DFT results

Calculations on a Pca2_1 ZrO2 (011) slab in vacuum (8 cation layers) (polar axis c, with 1 × (O²⁻ added on the positive face and O²⁻ taken off on the negative face) per 38 Å² cell) with one-shot HSE06 on r2SCAN+rVV10 orbitals and geometries (remark: not checked against measurements; includes the effect of the field from its faces' net charge; it may have no barrier to the lower form; only metastable) yield a slab energy in excess of the bulk crystal divided by the total area of both surfaces of 1.612 J m⁻² and a total energy relative to the bulk m-phase (P21/c) of 538.2 meV per cation.
Calculations on a Pca2_1 HfO2 (111) slab in vacuum (4 cation layers) (bulk P ∥ c, clean slab) with r2SCAN on r2SCAN+rVV10 geometries (remark: not checked against measurements; includes the effect of the field from its faces' net charge) yield a slab energy in excess of the bulk crystal divided by the total area of both surfaces of 1.465 J m⁻² and a total energy relative to the bulk m-phase (P21/c) of 575.1 meV per cation.
Calculations on a Pca2_1 Hf0.5Zr0.5O2 (101) slab in vacuum (8 cation layers) (polar c axis, layer-by-layer Hf/Zr ordering, no adsorbates) with one-shot HSE06 on r2SCAN+rVV10 orbitals and geometries (remark: not checked against measurements; includes the effect of the field from its faces' net charge) yield a slab energy in excess of the bulk crystal divided by the total area of both surfaces of 1.803 J m⁻² and a total energy relative to the bulk m-phase (P21/c) of 583.9 meV per cation.